Calculated properties

Q: What does HSE06 on r²SCAN geometries give for an H atom (neighbours Ga at 1.65 Å (which has 3 O), Zn at 1.94 Å (3 O); nearest O at 2.70 and 2.75 Å) at an O vacancy holding one H (charge 0; as H on metal; the missing O was bonded to 1 Ga and 3 Zn; nearest metals Zn at 1.7 Å, Zn at 2.0 Å, Zn at 2.1 Å, Ga at 2.2 Å and Zn at 3.3 Å) in amorphous Ga-Zn-O with Ga:Zn = 1:2 (remark: a learned potential made the glass; this form is never the stable one in HSE06)?
A: The s-projected atomic spin population (PAW sphere) is 0.021 electrons.

Task: estimate the LAK on r²SCAN geometries result for a Zn atom (neighbours O at 1.86, 1.96 and 2.04 Å; nearest metal Ga at 2.76 Å; 2.26 Å from the defect) at an O vacancy with one H 2.6 Å away (charge 0; as H on metal; the missing O was bonded to 1 Ga and 3 Zn; the metals nearest to the vacant site are Ga at 2.0 Å, Zn at 2.3 Å, Zn at 2.6 Å, Zn at 2.8 Å and Zn at 3.3 Å) in amorphous InGaZnO4 of low density (5.53 g/cm³) (remark: a learned potential made the glass; the structure isn't a minimum in HSE06; it may ionize in a larger cell; this form is never the stable one in HSE06).
Answer: s-projected atomic spin population (PAW sphere) 0.029 electrons, p component of the local spin magnetization in the PAW sphere 0.025 electrons and d-orbital spin population in the atom's PAW sphere 0.007 electrons

Task: estimate the r²SCAN result for an O atom (neighbours Ga at 1.81 Å (which has 3 O), Ga at 1.88 Å (4 O), Ga at 1.97 Å (5 O); 1.96 Å from the defect) at an O vacancy with one H 2.3 Å away (charge 0; as H on metal; the missing O was bonded to 3 Ga; the metals nearest to the vacant site are Ga at 1.6 Å, Ga at 1.7 Å, Ga at 1.9 Å, Zn at 3.2 Å and Ga at 3.3 Å) in amorphous Ga-Zn oxide (Ga:Zn = 5:1) (remark: a learned potential made the glass; this form is never the stable one in HSE06).
Answer: s-projected atomic spin population (PAW sphere) 0.005 electrons and p component of the local spin magnetization in the PAW sphere 0.080 electrons

Q: What does LAK on r²SCAN geometries give for an H atom (neighbours Ga at 1.55 Å (which has 3 O), In at 1.95 Å (6 O); nearest O at 2.33 and 2.38 Å) at an O vacancy with one H 3.1 Å away (charge 0; as H on metal; the missing O was bonded to 1 In and 2 Ga; the metals nearest to the vacant site are Ga at 1.9 Å, Ga at 2.2 Å, In at 2.2 Å, Ga at 2.6 Å and Ga at 3.5 Å) in amorphous In-Ga-O with In:Ga = 1:1 (remark: a learned potential made the glass; it may ionize in a larger cell; this form is never the stable one in HSE06)?
A: The s-projected atomic spin population (PAW sphere) is 0.002 electrons.

Task: estimate the r²SCAN result for an O atom (neighbours Ga at 1.90 Å (which has 3 O), In at 2.12 Å (5 O), In at 2.47 Å (6 O); 3.36 Å from the defect) at an O vacancy holding one H (charge 0; as H on metal; the missing O was bonded to 3 In; nearest metals In at 1.9 Å, In at 2.3 Å, In at 2.8 Å, In at 3.1 Å and Ga at 3.1 Å) in a-InGaZnO (In:Ga:Zn = 4:1:1) (remark: a learned potential made the glass; the structure isn't a minimum in HSE06; this form is never the stable one in HSE06).
Answer: s-projected atomic spin population (PAW sphere) 0.008 electrons and p component of the local spin magnetization in the PAW sphere 0.090 electrons

Q: What does r²SCAN give for a Ga atom (neighbours O at 1.86, 1.91, 1.93 and 1.97 Å; nearest metal In at 3.08 Å; 2.0 Å from the defect) at an O vacancy (charge +1; the missing O was bonded to 1 In and 2 Ga; nearest metals Ga at 2.0 Å, In at 2.0 Å, Ga at 2.5 Å, Ga at 3.0 Å and Ga at 3.4 Å) in amorphous In-Ga-O with In:Ga = 1:2 (remark: a learned potential made the glass; this form is never the stable one in HSE06)?
A: The s-projected atomic spin population (PAW sphere) is 0.015 electrons, the p component of the local spin magnetization in the PAW sphere is 0.016 electrons and the d-orbital spin population in the atom's PAW sphere is 0.007 electrons.

Task: estimate the HSE06 on r²SCAN geometries result for a Ga atom (neighbours O at 1.82, 1.83, 1.87 and 1.88 Å; nearest metal Ga at 2.99 Å; 4.13 Å from the defect) at an O vacancy with one H 3.0 Å away (charge 0; as H on metal; the missing O was bonded to 3 Ga; the metals nearest to the vacant site are Ga at 1.2 Å, Ga at 1.8 Å, Ga at 2.5 Å, Ga at 3.1 Å and Ga at 3.2 Å) in amorphous Ga2O3 (remark: a learned potential made the glass; this form is never the stable one in HSE06).
Answer: s-projected atomic spin population (PAW sphere) 0.002 electrons, p component of the local spin magnetization in the PAW sphere 0.002 electrons and d-orbital spin population in the atom's PAW sphere 0.001 electrons

Task: estimate the HSE06 on r²SCAN geometries result for an In atom (neighbours O at 2.11, 2.12, 2.14, 2.16 and 2.36 Å; nearest metal Ga at 2.98 Å; 2.35 Å from the defect) at an O vacancy with one H 2.3 Å away (charge 0; as H on metal; the missing O was bonded to 4 In; the metals nearest to the vacant site are In at 1.9 Å, In at 2.3 Å, In at 2.6 Å, In at 2.8 Å and In at 3.5 Å) in a-InGaZnO (In:Ga:Zn = 2:1:1) (remark: a learned potential made the glass; this form is never the stable one in HSE06).
Answer: s-projected atomic spin population (PAW sphere) 0.008 electrons, p component of the local spin magnetization in the PAW sphere 0.009 electrons and d-orbital spin population in the atom's PAW sphere 0.004 electrons